1. calcite-type ZnCO3, S dopant on an O site (S_O), in the growth limit that most favours this defect: r2SCAN with HSE06 band edges (remark: further charges may be stable) formation energy (E_F = E_g/2) 2.16 eV
2. rhombohedral ordered Mg0.5Zn0.5Se (R3m, no. 160), Zn-on-Se antisite (Zn_Se), under growth conditions most conducive to the defect, on the 3a site at (0, 0, 0.13): r2SCAN+rVV10 with HSE06 band edges formation energy (E_F = E_g/2) 2.58 eV
3. CsTa3O6(SeO3)2 (P-3m1), O vacancy, site 6i at 0.49 0.51 0.82, in the growth that favours it most: r2SCAN with HSE06 band edges (remark: further charges may be stable) formation energy (E_F = E_g/2) 0.71 eV
4. orthorhombic Bi2GeO5 (Cmc2_1, no. 36), H interstitial (H_i), in the growth limit that most favours this defect: r2SCAN with HSE06 band edges formation energy (E_F = E_g/2) 0.34 eV
5. Cu4SnP10 (R3m), Si on P's site, site 9b at 0.17 0.83 0.33, in the growth that favours it most: r2SCAN with HSE06 band edges formation energy (E_F = E_g/2) 1.15 eV
6. monoclinic Sr2Pt(OH)8 (P2_1/c, no. 14), vacancy on the O sublattice (V_O), 4e (0.44, 0.73, 0.47), under optimal growth conditions for forming this defect: r2SCAN with HSE06 band edges (remark: further charges may be stable) formation energy (E_F = E_g/2) 2.55 eV
7. tetragonal K3(SeO4)F (I4/mcm, no. 140), native O interstitial (O_i), in the growth limit that most favours this defect: r2SCAN with HSE06 band edges formation energy (E_F = E_g/2) 3.19 eV
8. orthorhombic SrZnO2 (Pnma, no. 62), F dopant on an O site (F_O), Wyckoff position 4c at (0.26, 0.25, 0.46), growth conditions giving the defect its lowest formation energy: r2SCAN with HSE06 band edges formation energy (E_F = E_g/2) 0.41 eV
9. tetragonal CdMoTeO6 (P-42_1m, no. 113), Cd-on-Te antisite (Cd_Te), in the growth limit that most favours this defect: r2SCAN+rVV10 with HSE06 band edges formation energy (E_F = E_g/2) 2.88 eV
10. monoclinic YP5 (P2_1/m, no. 11), Se dopant on a P site (Se_P), 4f site at (0.29, 0.53, 0.4), at the chemical potential limit giving the lowest defect formation energy: r2SCAN with HSE06 band edges (remark: further charges may be stable) formation energy (E_F = E_g/2) 0.94 eV
11. cubic Ca3Zn3Te2O12 (Ia-3d, no. 230), Sb dopant on a Te site (Sb_Te), in the growth limit that most favours this defect: r2SCAN with HSE06 band edges (remark: further charges may be stable) formation energy (E_F = E_g/2) 0.51 eV
12. rutile TiO2 (P4_2/mnm, no. 136), Al interstitial (Al_i), in the growth limit that most favours this defect: r2SCAN with HSE06 band edges (remark: further charges may be stable) formation energy (E_F = E_g/2) -2.87 eV
13. half-Heusler ScAuSn (F-43m, no. 216), H interstitial (H_i), in the growth limit that most favours this defect: r2SCAN with HSE06 band edges formation energy (E_F = E_g/2) 1.72 eV
14. Cu2O3 (Fdd2), interstitial Li, in equilibrium with the phases into which the crystal would decompose: r2SCAN with HSE06 band edges (remark: further charges may be stable) formation energy (E_F = E_g/2) 0.36 eV
15. orthorhombic Cu2CdSnSe2S2 (Fmm2, no. 42), H interstitial (H_i), in the growth limit that most favours this defect: r2SCAN with HSE06 band edges formation energy (E_F = E_g/2) 1.25 eV
16. α-FeP4 (P2_1/c, no. 14), N dopant on a P site (N_P), 4e (0.35, 0.11, 0.15), under optimal growth conditions for forming this defect: r2SCAN with HSE06 band edges formation energy (E_F = E_g/2) 1.75 eV